{"formula": "clean (010) surface of β-Ga₂O₃", "case": "surface O atom (bonded to 2 Ga, and to Al of the adsorbate; 0.4 Å above the adsorbate-free surface's top heavy atom) beside reacted AlEt3 (split into C4H10Al (on Ga and O) and C2H5 (on Ga)), adsorbed at an areal density of 0.73/nm²", "xc": "r2SCAN+rVV10", "remark": "the surface is metastable, as it has a lower form; other products may be lower", "O-Ga bond length (min) [angstrom]": 1.89, "longest O–Ga bond length [angstrom]": 1.91, "bond length between surface O and adsorbate Al [angstrom]": 1.82}